{"formula": "LiAl3", "sg": "P63/mmc", "xc": "DFT (PBEsol)", "E_f [eV/atom]": -0.06}
{"formula": "GaPd4Pt4", "sg": "No. 139", "case": "neutral Pt vacancy, Pt-rich", "xc": "r2SCAN meta-GGA", "defect formation energy [eV]": 0.74}
{"formula": "Cs2Sr7", "sg": "P-3m1", "xc": "r2SCAN+rVV10", "theoretical density [g/cm^3]": 2.62, "cohesive energy of the solid [eV/atom]": 1.65, "density of states at the Fermi energy [per eV per atom]": 0.639}
{"formula": "Ba4BrSbTe2", "sg": "No. 139", "xc": "r2SCAN+rVV10", "total magnetic moment per atom [Bohr magnetons per atom]": 0.00}
{"formula": "In4Mo5Nb7O24", "sg": "No. 38", "xc": "r2SCAN meta-GGA", "remark": "the magnetic order is undecided", "maximum local magnetic moment [Bohr magnetons]": 0.09, "spontaneous magnetization [T]": 0.01, "absolute value of the spin polarization at EF [%]": 21}
{"formula": "Y3SiN", "sg": "Cmcm", "xc": "a learned potential, on a structure that the potential relaxed and DFT didn't", "V_MLIP (MLIP-relaxed geometry, not DFT-relaxed) [A^3/atom]": 20.57, "ΔEf with both energy and relaxation from an ML potential instead of DFT [eV/atom]": -1.098, "ML-potential decomposition energy (negative if stable, structure relaxed by the potential and not by DFT) [meV/atom]": 94}
{"formula": "Au7Nb", "sg": "No. 225", "xc": "r2SCAN meta-GGA", "total magnetic moment per atom [Bohr magnetons per atom]": 0.33}
{"formula": "LaOs4B4", "sg": "P42/n", "case": "(100) surface", "xc": "r2SCAN meta-GGA", "electron work function [eV]": 5.01}
{"formula": "LaO6ThTiTl", "sg": "No. 129", "xc": "r2SCAN meta-GGA", "bulk elastic modulus [GPa]": 83}
{"formula": "Al2CaO6Th", "sg": "No. 11", "xc": "r2SCAN meta-GGA", "mean atomic volume [A^3/atom]": 10.5}
{"formula": "Zn5In2Sn5N12", "sg": "Pc", "xc": "HSE06 hybrid DFT", "calculated smallest direct gap [eV]": 1.23, "calculated electronic band gap Eg with SOC included [eV]": 1.23}
{"formula": "AsMgTl", "sg": "No. 11", "xc": "r2SCAN meta-GGA", "theoretical density [g/cm^3]": 6.56, "cohesive energy of the solid [eV/atom]": 2.65}
{"formula": "AlMn3Pt4", "sg": "No. 139", "xc": "r2SCAN meta-GGA", "E_f [eV/atom]": -0.83}
{"formula": "Al7OsRu5", "sg": "No. 107", "xc": "r2SCAN meta-GGA", "spin polarization of the current (negative for minority spin) [%]": 0.00, "minimum directional plasma frequency [eV]": 2.81, "largest principal plasma frequency [eV]": 6.57, "resistivity scaling figure of merit ρ0 × λ [10⁻¹⁶ Ω m²]": 9.5, "resistivity–mean free path product along the most favorable axis [10⁻¹⁶ Ω m²]": 6.9, "product of bulk resistivity and mean free path along the least favourable axis [10⁻¹⁶ Ω m²]": 37.5}
{"formula": "YSb4I15", "sg": "P-1", "xc": "r2SCAN+D3", "theoretical density [g/cm^3]": 4.90, "decomposition energy ΔEd (compound minus competing phases) [meV/atom]": 0}
{"formula": "BaN3Th2", "sg": "No. 12", "xc": "r2SCAN meta-GGA", "theoretical density [g/cm^3]": 9.44, "decomposition energy ΔEd (compound minus competing phases) [meV/atom]": 56, "cohesive energy of the solid [eV/atom]": 6.21, "density of states at the Fermi energy [per eV per atom]": 0.30}